Methoxo(methyl)bis(methylcyclopentadienyl)hafnium adsorbed on a full inhibitor layer of acetylacetone (enol) (bound by Hacac → C5H7O2* + ½ H2; 2.7 per nm²) on bare Cu(111) (1.48 nm² cell) was studied in r²SCAN+rVV10 (remark: the inhibitors move aside, over an unknown barrier), where its d(Hf_mol···H_inh), shortest equals 3.07 angstrom, its Δz of the precursor's Hf from the undisturbed layer's top heavy atom, positive above it equals 3.4 angstrom and its adsorbate net charge from Bader analysis equals 0.00 e.

Tetrakis(dimethylamido)hafnium adsorbed on a full inhibitor layer of ethanethiol (bound by EtSH → C2H5S* + ½ H2; 6.1 per nm²), less one molecule per cell, on bare W(110) (1.48 nm² cell) was studied in r²SCAN+rVV10, where its d(Hf_mol···H_inh), shortest equals 3.34 angstrom, its Δz of the precursor's Hf from the undisturbed layer's top heavy atom, positive above it equals 3.4 angstrom and its adsorbate net charge from Bader analysis equals 0.02 e.

Within r²SCAN+rVV10, tetrakis(ethylmethylamido)hafnium adsorbed on a full inhibitor layer of bis(dimethylamino)dimethylsilane (bound by SiMe2(NMe2)2 → SiC6H17N2* + ½ H2; 1.9 per nm²) on clean Ru(0001) surface (1.57 nm² supercell) is found to have a d(Hf_mol···H_inh), shortest of 3.20 angstrom, a Δz of the precursor's Hf from the undisturbed layer's top heavy atom, positive above it of 2.5 angstrom and an adsorbate net charge from Bader analysis of 0.00 e.

Within r²SCAN+rVV10, HfCl4 adsorbed on a full inhibitor layer of butanal (bound by butanal → C4H7O* + ½ H2; 5.9 per nm²), less one molecule per cell, on bare Mo(110) (1.54 nm² cell) (remark: the adsorbed precursor has a lower state, perhaps behind a barrier) is found to have a d(Hf_mol···H_inh), shortest of 2.87 angstrom, a Δz of the precursor's Hf from the undisturbed layer's top heavy atom, positive above it of 1.5 angstrom and an adsorbate net charge from Bader analysis of 0.00 e.

Within r²SCAN+rVV10, HfCl4 adsorbed on a full inhibitor layer of (dimethylamino)trimethylsilane (bound by SiMe3(NMe2) + H* → SiC3H9* + C2H7N; 3.4 per nm²) on amorphous InGaZnO4 with 6.9 OH per nm² (1.16 nm² cell) (remark: one patch of a glass that a learned potential made; the slab has a lower form) is found to have a d(Hf_mol···H_inh), shortest of 2.85 angstrom, a Δz of the precursor's Hf from the undisturbed layer's top heavy atom, positive above it of 3.0 angstrom and an adsorbate net charge from Bader analysis of -0.01 e.